{"compound": "Mo2C", "space_group": "P-3m1", "system": "(11-20) surface, 7.7 Å film", "method": "PBE", "average nearest-neighbor distance [Å]": 2.069, "height difference between the highest and lowest nuclei in the film [Å]": 6.241, "smallest interatomic separation [Å]": 2.030}
{"compound": "trigonal PtS2", "space_group": "P-3m1", "system": "two-dimensional (2D) nanosheet, 3L", "method": "PBE+D3(BJ)", "average nearest-neighbor distance [Å]": 2.389, "z_max − z_min of the atomic positions [Å]": 11.92, "mean interlayer spacing ⟨d⟩ [Å]": 4.734}
{"compound": "monoclinic CoNiSi4", "space_group": "C2/m", "system": "(1 0 0) slab, 6.2 Å slab", "method": "PBEsol", "average nearest-neighbor distance [Å]": 2.270, "height difference between the highest and lowest nuclei in the film [Å]": 4.414, "smallest interatomic separation [Å]": 2.247}
{"compound": "rhombohedral CoNiGeSi3", "space_group": "R3m", "system": "(11-20) slab, 7.6 Å slab", "method": "r2SCAN", "average nearest-neighbor distance [Å]": 2.319, "height difference between the highest and lowest nuclei in the film [Å]": 6.078, "smallest interatomic separation [Å]": 2.287}
{"compound": "MoReS2Se2", "space_group": "Cm", "system": "sheet, 2 layers", "method": "PBE+D3(BJ)", "average nearest-neighbor distance [Å]": 2.428, "z_max − z_min of the atomic positions [Å]": 9.745, "mean interlayer spacing ⟨d⟩ [Å]": 6.257}
{"compound": "monoclinic WMoSe2Te2", "space_group": "Pm", "system": "two-dimensional (2D) nanosheet, layer number N = 1", "method": "PBE+D3(BJ)", "average nearest-neighbor distance [Å]": 2.593, "z_max − z_min of the atomic positions [Å]": 3.778, "cell parameter a [Å]": 3.387, "unit cell dimension b [Å]": 5.844}
{"compound": "orthorhombic Ti2SO", "space_group": "Imm2", "system": "(0 1 0) slab, 9.2 Å slab", "method": "PBEsol", "average nearest-neighbor distance [Å]": 2.118, "height difference between the highest and lowest nuclei in the film [Å]": 7.488, "smallest interatomic separation [Å]": 1.925}
{"compound": "HfTiSe4", "space_group": "C2/m", "system": "sheet, 2 layers", "method": "PBE+D3(BJ)", "average nearest-neighbor distance [Å]": 2.583, "z_max − z_min of the atomic positions [Å]": 9.221, "mean interlayer spacing ⟨d⟩ [Å]": 6.015}
{"compound": "rhombohedral B2CTe", "space_group": "R3m", "system": "two-dimensional (2D) nanosheet, 4L", "method": "rev-vdW-DF2", "average nearest-neighbor distance [Å]": 1.794, "z_max − z_min of the atomic positions [Å]": 21.41, "mean interlayer spacing ⟨d⟩ [Å]": 6.112}
{"compound": "rhombohedral ScAlO3", "space_group": "R3c", "system": "(11-20) slab, 7.6 Å slab", "method": "r2SCAN", "average nearest-neighbor distance [Å]": 1.893, "height difference between the highest and lowest nuclei in the film [Å]": 6.687, "smallest interatomic separation [Å]": 1.799}
{"compound": "trigonal ordered Cd0.25Zn0.75O", "space_group": "P3m1", "system": "(11-20) slab, 5.0 Å slab", "method": "PBE", "average nearest-neighbor distance [Å]": 1.945, "height difference between the highest and lowest nuclei in the film [Å]": 3.732, "smallest interatomic separation [Å]": 1.875}
{"compound": "hexagonal Mn3Ge", "space_group": "P6_3/mmc", "system": "(0001) slab, 4.1 Å slab", "method": "PBEsol", "average nearest-neighbor distance [Å]": 2.354, "height difference between the highest and lowest nuclei in the film [Å]": 2.545, "smallest interatomic separation [Å]": 2.282}